compound, space group, system, functional, remark, result
Fe3Ge, Pm-3m, "Mn substituting for Fe, 1 in 24", DFT (PBEsol), doubtful: the reference from which the result counts may be unsound, substitution energy E_sub -0.04 eV
VInCd2As4, I-4, "Mo_{V}, 1 in 4", DFT (LDA), -, electronic density of states near the Fermi level (within about 0.4 eV) 0.290 states/eV per atom
cubic FeBaO3, -, "Lu_{Ba}, 1 in 8", DFT (r2SCAN), doubtful: it includes the strain energy of another functional's geometry, substitution energy E_sub -1.84 eV
HfScN2, P4/mmm, "(1 1 0)-oriented surface, 9.0 Å film", hybrid DFT (HSE06), doubtful, WF 1.74 eV
CoCu2Al4, -, "(100) film, about 12 Å thick (on the ordered crystal's own axes), with Sn for the outermost Al", HSEsol, -, calculated Eg 0.00 eV
PuIr2, Fd-3m, "neutral Ir-on-Pu antisite, 24-atom cell, Pu-rich", BEEF-vdW, doubtful: it includes the strain energy of another functional's geometry, defect formation energy 4.18 eV
NbMo6, R-3m, "(0001) surface, 6.4 Å film", DFT (PBEsol), -, electronic density of states near the Fermi level (within about 0.2 eV) 0.986 states/eV per atom
CaSrI4, P2/m, -, rev-vdW-DF2, -, calculated lowest direct bandgap 3.588 eV
TiS, P-6m2, -, hybrid DFT (HSE06), -, electronic density of states near the Fermi level (within about 0.4 eV) 0.131 states/eV per atom
BaRbBr3, Pmmn, "(1 0 0)-oriented surface, 7.3 Å film", HSE12s, -, calculated Eg 4.91 eV
Zr2Si, I4/mcm, "Mg substituting for Zr, 1 in 16", DFT (PBEsol), -, substitution energy E_sub 1.74 eV
CrNiP, Pnma, "(010) surface, 3.5 Å film", DFT (PBEsol), not the ground state, WF 4.66 eV